Formula  Symmetry  System  Theory  Remark  Result  measured
SrZr(AsO4)2  C2/m  no spin  r2SCANh  -  calculated direct gap E$_{g}$^dir 5.21 eV; D$_{calc}$ 4.24 g/cm3  -
tetragonal Hg$_{4}$BeSe$_{5}$  I-4  -  HSE06+D3  -  calculated direct gap E$_{g}$^dir 0.70 eV; calculated band gap in the presence of spin-orbit coupling 0.58 eV; D$_{calc}$ 7.96 g/cm3; energy above the convex hull of competing phases 16 meV/atom  -
tetragonal Sr$_{3}$In$_{2}$O$_{6}$  I4/mmm  -  DFT-HSE06  -  calculated direct gap E$_{g}$^dir 3.22 eV; calculated band gap in the presence of spin-orbit coupling 2.26 eV; D$_{calc}$ 5.66 g/cm3; energy above the convex hull of competing phases 74 meV/atom  -
MgCdSi2P4  I-42m  -  DFT-HSE06  -  calculated direct gap E$_{g}$^dir 1.44 eV  -
cubic MgSc$_{2}$Te$_{4}$  Fd-3m  -  DFT-HSE06  -  calculated direct gap E$_{g}$^dir 1.16 eV; calculated band gap in the presence of spin-orbit coupling 0.84 eV  -
orthorhombic SrSc$_{2}$O$_{4}$  Cmcm  -  DFT-HSE06  -  calculated direct gap E$_{g}$^dir 4.58 eV; calculated band gap in the presence of spin-orbit coupling 4.46 eV  -
monoclinic ErTaO$_{4}$  P2/c  -  DFT-HSE06  4f levels left out  calculated direct gap E$_{g}$^dir 6.13 eV  -
tetragonal Ba$_{2}$CoSi$_{2}$O$_{7}$  P-42$_{1}$m  -  r2SCANh  -  calculated direct gap E$_{g}$^dir 3.99 eV; D$_{calc}$ 4.57 g/cm3; energy above the convex hull of competing phases -17 meV/atom  -
orthorhombic perovskite KNbO$_{3}$  -  -  DFT-HSE06  -  calculated direct gap E$_{g}$^dir 4.57 eV; D$_{calc}$ 4.61 g/cm3; energy above the convex hull of competing phases -54 meV/atom  density = 4.64 g/cm³ (rhombic)
orthorhombic AgInTeSe  I2$_{1}$2$_{1}$2$_{1}$  -  DFT-HSE06  -  calculated direct gap E$_{g}$^dir 0.94 eV; calculated band gap in the presence of spin-orbit coupling 0.77 eV  -
orthorhombic CuInTeS  I2$_{1}$2$_{1}$2$_{1}$  -  DFT-HSE06  -  calculated direct gap E$_{g}$^dir 0.78 eV  -
orthorhombic K$_{2}$GeAs$_{2}$  Ibam  -  DFT-HSE06  -  calculated direct gap E$_{g}$^dir 1.69 eV; calculated band gap in the presence of spin-orbit coupling 1.58 eV  -
RbLuZnS3  Cmcm  -  DFT-HSE06  -  calculated direct gap E$_{g}$^dir 3.79 eV  -
Ag2BeSnS4  I-42m  -  DFT-HSE06  -  calculated direct gap E$_{g}$^dir 1.47 eV  -
pyrite-type CdS$_{2}$  Pa-3  -  DFT-HSE06  -  calculated direct gap E$_{g}$^dir 2.45 eV; calculated band gap in the presence of spin-orbit coupling 2.19 eV; D$_{calc}$ 4.58 g/cm3; energy above the convex hull of competing phases 86 meV/atom  -
orthorhombic AgSbS  Pnma  -  DFT-HSE06  -  calculated direct gap E$_{g}$^dir 0.86 eV; calculated band gap in the presence of spin-orbit coupling 0.70 eV  -